DFT results

Calculations on an unsupported 12-cation-layer (001) slab cleaved from ferroelectric o-Hf0.5Zr0.5O2 (Pca21) (adsorbed OH⁻/H⁺ pairs at 1 per 26 Å² (anion on the positive face, cation on the negative), alternately stacked Hf and Zr planes, polar direction parallel to c) with r²SCAN+rVV10 (remark: not checked against measurements) yield a layer-averaged cation Bader charge (cation layer 7, numbered from the positive face of the polarisation) of 2.67 e, a layer-averaged cation Bader charge (cation layer 8, numbered from the positive face of the polarisation) of 2.67 e, a layer-averaged cation Bader charge (cation layer 9, numbered from the positive face of the polarisation) of 2.67 e, a layer-averaged cation Bader charge (cation layer 10, numbered from the positive face of the polarisation) of 2.67 e, a layer-averaged cation Bader charge (cation layer 11, numbered from the positive face of the polarisation) of 2.67 e and a layer-averaged cation Bader charge (cation layer 12, numbered from the positive face of the polarisation) of 2.62 e.